Simulation summary

(0001)-oriented β-Si₃N₄ with 6.0 NH₂ and 6.0 NH surface species per nm², band of the N-H stretch of weakly hydrogen-bonded NH bonded to two Si (2 modes per cell) at the reacting site before the step Ru(chd)(CO)3 → Ru(chd)(CO)2* + CO (chd = 1,3-cyclohexadiene), 1.5 nm² cell by r2SCAN+rVV10 (remark: such values missed their lab check in r2SCAN+rVV10; rough for a hydrogen-bonded group) → ν_anh (Morse estimate) 3222 cm^-1
amorphous In-Ga-Zn oxide (In:Ga:Zn = 1:3:6), O atom (bonded to 1 Ga and 3 Zn; 3.42 Å from the defect) at interstitial H (charge -1; as a hydroxyl; nearest metals Zn at 2.3 Å, Zn at 2.4 Å, Ga at 2.6 Å, Zn at 2.6 Å and In at 3.0 Å) by LAK on r2SCAN geometries (remark: such values missed their lab check; a learned potential made the glass; metals trap two of the electrons, and in HSE06 such forms are almost never as stable as charge +1; includes a lasting rearrangement of the glass; the sign means little, as η is near 1) → nuclear quadrupole coupling constant C_Q of ¹⁷O -3.30 MHz
aqueous cleavage of the Si-O bond of Si(OH)3-OAs(OH)2 (a cluster model of arsenic-doped oxide) by HF2⁻ with NH4⁺, 3 further explicit waters, etchant at 1 mol/L, its parts already together, associative path by ωB97M-V/SMD//B3LYP-D4 (remark: this method missed its lab check) → gas-phase ΔE_el part of the activation Gibbs energy at 25 °C -89.8 kJ/mol, ΔΔG‡_solv (continuum model, 25 °C) 56.8 kJ/mol, zero-point correction to the Gibbs free energy barrier at 25 °C 16.7 kJ/mol, finite-temperature enthalpy correction to the Gibbs free energy barrier (without ZPVE) at 25 °C -6.1 kJ/mol, -TΔS term in the Gibbs free energy barrier at 25 °C 67.8 kJ/mol
Y on Hf's site in a stack of monoclinic HfO2(010) between Mo(110) electrodes with 5.6 more O per nm², 10.5 Å from the electrode's outer plane at interface 2, in the monoclinic HfO2, at a site bonded to 7 O, 9.4×10¹³ per cm² by HSE06 hybrid DFT (remark: one site in one model; a hybrid's energy for a metal is a doubtful reference; not checked against measurements) → defect formation energy at the electrode's E_F, with hcp Y and hcp Hf as reservoirs -0.31 eV
amorphous ternary oxide containing indium and zinc in a mole ratio of 1 to 5, O atom (bonded to 1 In and 3 Zn; 2.97 Å from the defect) at an O vacancy (charge 0; the missing O was bonded to 4 Zn; nearest metals Zn at 1.6 Å, Zn at 1.7 Å, Zn at 1.8 Å, Zn at 2.0 Å and Zn at 3.4 Å) by r2SCAN meta-GGA (remark: not checked against measurements; a learned potential made the glass; with the core hole its sign may differ) → initial-state O 1s core-level shift (CLS) from the mean O binding energy in the defect-free film -0.55 eV, initial-state ΔBE(O 1s) vs. the same atom without the defect -0.13 eV
transition state of the gas-phase protolysis Al(CH3CH(CH3)O)(CH3)2 + CH3OH → Al(CH3O)(CH3)2 + CH3CH(CH3)OH, singlet path by ωB97X-D3(BJ) → magnitude of the imaginary wavenumber 1008 cm^-1, Hirshfeld fragment charge (first reactant) -0.03 e
Ir(111) with a (2×2) O adlayer at quarter-monolayer coverage in fcc hollows, band of the Ru-C stretch of CH bonded to two C and Ru (mixed with the skeletal bend at CH bonded to two C and Ru; one mode per cell) at the reacting site after the step RuCp2 → Ru(C5H5)* + C5H5*, 1.0 nm² cell by rev-vdW-DF2 (remark: not checked against measurements; the product may have lower forms) → IR intensity per cell with the field normal to the surface 0.0 km/mol
Si(111), with one Cl on each top Si atom, one impact of a neutral 25 eV Ar atom, incident along the normal, aimed at a point 0.1 Å from the highest Si atom, on a line that passes 0.10 Å from Cl 2.1 Å above the top and 0.10 Å from Si at the top, slab at 0 K, depths below the host's highest atom, negative above it by r2SCAN molecular dynamics (remark: one trajectory, not a mean) → potential energy gained by the system at time 68.8 fs 8.40 eV, potential energy gained by the system at time 97.2 fs 14.30 eV, potential energy gained by the system at time 128.1 fs 13.51 eV, potential energy gained by the system at time 170.1 fs 11.53 eV, potential energy gained by the system at time 506.1 fs 8.47 eV
OH-terminated amorphous SiO₂ (4.1 OH nm⁻²), reaction O-H* + O-SnMe(NMe2)2* → (O)2SnMe(NMe2)* + HNMe2 (later ligand exchange; following O-H* + SnMe(NMe2)3 → O-SnMe(NMe2)2* + HNMe2; the grafted Sn is bonded to one O of the surface), 1.45 nm² cell by transition-state theory on RPBE//r2SCAN+rVV10 (remark: r2SCAN+rVV10 missed its lab check on barriers; a higher saddle may lie on the way; one patch of a glass that a learned potential made) → common logarithm of the barrier-crossing rate coefficient in s⁻¹ at 100 °C 10.0, common logarithm of the barrier-crossing rate coefficient in s⁻¹ at 200 °C 10.4, common logarithm of the barrier-crossing rate coefficient in s⁻¹ at 300 °C 10.7, common logarithm of the barrier-crossing rate coefficient in s⁻¹ at 400 °C 10.9
hydroxylated wurtzite ZnO(0001), with 5.6 bridging OH per nm², C atom (bonded to 3 H and N; one of 4 alike) of intact adsorbed SiMe2(NMe2)2, coverage 0.92 per nm² by r2SCAN ΔSCF on r2SCAN+rVV10 geometries (remark: its lab check passed, but had no case like this; the slab has an unscreened polarization field; the slab's own field lowers the top's lines by roughly 0.2 eV against the substrate's; a bond of the surface opens) → C 1s BE (vs. E_vac of the adsorbate-free surface, one-point calibration to experiment) 288.98 eV
α-Al₂O₃(0001) (hydroxylated, bridging OH: 15.3 nm⁻²), band of the bend of OH bonded to two Al (the 4th highest in wavenumber of 4 such; one mode per cell) at the reacting site before the step Ru(chd)(CO)3 → Ru(chd)(CO)2* + CO (chd = 1,3-cyclohexadiene), 1.4 nm² cell by rev-vdW-DF2 (remark: such values missed their lab check in r2SCAN+rVV10; less sure, as it couples to atoms that were held) → harmonic vibrational frequency 749 cm^-1
a-InGaZnO (In:Ga:Zn = 2:1:3), O atom (bonded to 3 In and 1 Ga; 3.06 Å from the defect) at interstitial H (charge +1; as a hydroxyl; nearest metals Ga at 2.4 Å, Zn at 2.6 Å, Zn at 2.7 Å, In at 2.7 Å and Ga at 3.0 Å) by r2SCAN meta-GGA (remark: such values missed their lab check; a learned potential made the glass) → nuclear quadrupole coupling constant C_Q of ¹⁷O 3.52 MHz, EFG asymmetry parameter η 0.48
MgZn7Se8 (space group F-43m), Sn on Mg's site, an ordered alloy by r2SCAN with HSE06 band edges (remark: the host's gap may be too narrow) → transition level ε(2+/1+) measured from the VBM 1.31 eV, transition level ε(2+/1+) measured down from the CBM 1.19 eV, transition level ε(1+/0) measured from the VBM 1.76 eV, transition level ε(1+/0) measured down from the CBM 0.74 eV
silicon vacancy close to the Si(001)/Al₂O₃ interface, 3.0 Å into the Si from interface 2, the lower (001) face of Si against Al2O3, at a site bonded to 4 Si, Fermi level at the VBM of Si, against Si by HISS (remark: one site in one model; a nearby site is lower; a lower state of another sort isn't counted; not checked against measurements) → formation energy of the +1 charge state 4.50 eV
o-HfO₂ (space group Pca2₁), W-on-Hf substitution (W_Hf), net spin 0 μB at charge +2 and 1 μB at charge +1 by HSE06 + one-dimensional multiphonon theory (remark: from an extrapolated curve; other routes probably dominate; such values missed their lab check badly, and real capture can be far faster) → direct multiphonon electron capture cross-section at 300 K, charge state +2 2.2e-24 cm², direct multiphonon electron capture cross-section at 450 K, charge state +2 3.6e-23 cm², C_n (300 K, direct multiphonon capture, defect charge q = +2 before capture) 1.9e-17 cm³/s, apparent activation energy for thermally activated electron capture, from σ_n(T) near 300 K, capture at charge +2 0.14 eV
nitrided SiO₂ on the 4H-SiC{0001} faces, C atom (bonded to 1 H at 1.09 Å and 3 Si at 1.84 to 1.95 Å; bonded to the added H; 0.8 Å into the 4H-SiC from the interface at the C face (000-1) of 4H-SiC) at interstitial H (charge -1; 0.2 Å into the amorphous SiO2 from the interface at the C face (000-1) of 4H-SiC) in a stack by HSE06 ΔSCF (remark: atoms' shifts narrowly missed their lab check; one small model of the interface; atoms move off their sites) → shift in the carbon 1s core-electron binding energy from its mean inside the pristine 4H-SiC -0.20 eV
wurtzite AlN (space group P6₃mc), B–Y complex (B_Al–Y_Al), charge +1, Cs symmetry, local vibrational mode: the 2nd highest of 2 by r2SCAN meta-GGA → harmonic vibrational frequency shift on substituting ¹⁰B for the defect's ¹¹B 27.6 cm^-1
N_i near the SiO₂/Si₃N₄ interface, 1.3 Å into the amorphous Si3N4 from interface 1, bonded to 1 N + 1 Si at charge +1, bonded to 1 N + 2 Si at charge -1 by HISS (remark: one site in one model; shallow levels aren't counted) → energetically favored charge state with the Fermi level at the top of the valence band of amorphous Si₃N₄ 1 e, thermodynamically stable charge state for E_F at the a-Si₃N₄ CBM -1 e
monoclinic ZrO2 (space group P21/c), Si on Zr's site next to interstitial H, charge 0, spin 1/2, about C1 symmetry, nucleus: H with 1 O at 1.00 Å, part of the defect, 1.93 Å from the atom with the most spin by PBEsol on HSE06 geometries (remark: this charge is never the stable one) → ¹H isotropic hyperfine coupling constant 16.2 MHz, T(¹H) (A∥ = A_iso + 2T) 32.0 MHz, Voronoi atomic spin population ρ 0.214 electrons
Al(CH₃)F* → AlF* + CH₃* step on Al-terminated D0₂₃ ZrAl₃(110) by optB88-vdW//rev-vdW-DF2 (remark: this method puts whole depositions too far uphill) → energy change of the surface reaction, each species adsorbed on its own 0.62 eV
a free-standing (001) film of 6 cation layers cut from monoclinic (P21/c) ZrO2, 2×1 cell, bare, doped with 2 Sm for Zr and 1 O vacancy per 54 Å² cell, dopants in the second cation layer by r2SCAN+rVV10 (remark: this method missed its lab check; includes a lasting rearrangement of the host; the doped film is only metastable with the dopants in the middle; includes a rearrangement of a face with the dopants in the middle) → samarium segregation energy relative to the mid-slab position, negative values favorable -0.487 eV per Sm
gas-phase dissociative electron attachment e⁻ + AsMe2(OiPr) → AsMe(OiPr)⁻ + CH3 by ωB97M-V//ωB97X-D3(BJ) (remark: not checked against measurements) → reaction threshold energy from thermochemistry at 0 K 1.92 eV
otherwise H-passivated Si(001)-2×1 surface, reaction SiHCl3(g) → SiHCl2* + Cl* (dissociative adsorption; SiHCl2 goes to the P atom and Cl to the Si atom) at the two atoms of one dimer (bare Si and bare P), 2.36 nm² cell by transition-state theory on HSE06-D3(BJ)//r2SCAN+rVV10 with a ωB97M-V cluster correction (remark: r2SCAN+rVV10 missed its lab check on barriers) → log10 k (s⁻¹) for barrier crossing from the adsorbed state, 800 °C 8.3, log10 k (s⁻¹) for barrier crossing from the adsorbed state, 1000 °C 8.8
reaction Rh(hfac)(CO)2* → Rh(CO)2* + hfac* on Rh(111) precovered with 4.5 C2H5 per nm², 1.57 nm² cell, hfac: hexafluoroacetylacetonate by harmonic transition-state theory on rev-vdW-DF2 (remark: this method missed its lab check on clean surfaces' barriers; may be too fast, as any rise to the separated fragments isn't counted) → decadic logarithm of the forward rate coefficient in s⁻¹ at 200 °C -8.6, decadic logarithm of the forward rate coefficient in s⁻¹ at 300 °C -5.1, decadic logarithm of the forward rate coefficient in s⁻¹ at 400 °C -2.6, log10 γ (reaction probability per gas-phase collision with the surface, no blocking by the layer, 300 °C) -4.4